Computed values

Within HSE06, SrAuGe3 (#107) is found to have an average volume per atom of 21.7 Å³ per atom.